Calculated properties

Within ωB97X-D3(BJ), the activated complex in the gas-phase protolytic reaction between Rh(CH2CHCH2)3 and PH3 that yields Rh(CH2CHCH2)2(PH2) and CH3CHCH2 (along the singlet reaction coordinate) is found to have an absolute value of the imaginary frequency of 1405 cm^-1 and a Hirshfeld charge of the first reactant fragment of -0.01 e.
Within a mean-field microkinetic model on optB88-vdW//rev-vdW-DF2 (worse than guessing on published processes), thermal ALD of ZrSi2 on Si-terminated ZrSi2(021) (axes c < a < b) from Zr(N(CH3)2)4, then SiH3N(CH3)2 (doses: 10 Pa for 2 s then 100 Pa for 10 s, with 5 s purges) (remark: this model missed its lab check; growth from the precursor alone may be false; the model has no sink for the precursor's carbon, so any that stays limits growth; no growth of ZrSi2, with solid ZrN favoured; that may be false, as this functional puts deposition too far uphill) is found to have a net Si growth per cycle at 100 °C of 0.00 atoms/nm² and a net Zr growth per cycle at 100 °C of 0.00 atoms/nm².
Within r2SCAN+rVV10 on rev-vdW-DF2 geometries, an ordered monolayer of the sulfonic acid C10H5F17O3S (R-SO3H → RSO3* + ½ H2, R = 1H,1H,2H,2H-perfluorodecyl) on bare RuAl(110) surface (remark: this kind of calculation missed its lab check; r2SCAN+rVV10's magnetism here may be an artefact) is found to have a surface coverage that minimizes the energy per molecule (out of 2.28, 2.66 and 3.19) of 3.19 molecules/nm².
Within PBEsol on rescaled r2SCAN geometries, an isolated 0.44 nm thick (110) slab of Os2Al3 (I4/mmm) (2-layer slab at 300 K, current in the [1-10] direction) (remark: not checked against measurements) is found to have a G_ball/W (ΔE_F = -0.2 eV) of 3.30 G₀/nm, a G_ball/W (ΔE_F = -0.1 eV) of 3.12 G₀/nm, a G_ball/W (ΔE_F = +0.1 eV) of 1.69 G₀/nm and a G_ball/W (ΔE_F = +0.2 eV) of 1.99 G₀/nm.
The band of the Ir-H stretch of IrH bonded to 9 Ir (one mode per cell) at the reacting site before the step Me* + H* → CH4 (earlier: CH4 dissociates at a bond to H) on bare Ir(111) (1.0 nm² cell) was studied in DFT (PBEsol), where its avg. bond length (stretching bonds) equals 1.599 angstrom.
An O atom (bonded to As and 2 Ga of the surface) of reacted O3 (split into O2 (on As and Ga) and O (on As and Ga)) on bare In0.5Ga0.5As(110) surface (adsorbate coverage of 0.69 per nm²) was studied in HSE06 ΔSCF on r2SCAN+rVV10 geometries (remark: not checked against measurements; the alloy is an ordered stand-in; other products may be lower), where its O 1s core-electron binding energy shift (ΔCEBE) relative to O bound to O in an isolated O3 molecule equals -6.26 eV.
Ge migration by the interstitial mechanism in zinc-blende GaP (F-43m) (path: the lowest for long-range travel, charge +2) was studied in HSE06 hybrid DFT (remark: not checked against measurements), where its E_m equals 1.32 eV.
Vacancy-mediated migration of iridium in TaSi2 (P6_222) (replacing silicon, with a silicon-site vacancy as its partner) was studied in PBEsol on r2SCAN geometries (remark: not checked against measurements; activation energies built on it missed their lab check), where its energy barrier for migration parallel to [001] equals 0.97 eV, its upper limit on the migration energy for diffusion in all three dimensions equals 1.19 eV and its peak energy of the highest impurity–vacancy exchange step, measured from the most strongly bound impurity–vacancy pair equals 0.97 eV.